Computed values

We ran r2SCAN on HSE06 geometries on a defect pair of the Al vacancy and a Ge atom occupying an Al lattice site (VAl–GeAl) in 2H-AlN (charge +1, spin 3/2, about Cs symmetry, nucleus: N with 3 Al at 1.88 to 1.89 Å, with the most spin, mean of 2 alike) and found that its quadrupolar coupling constant C<sub>Q</sub> for nitrogen-14 is 5.29 MHz and its spin-up minus spin-down electron count in the atom's Voronoi cell is 0.795 electrons.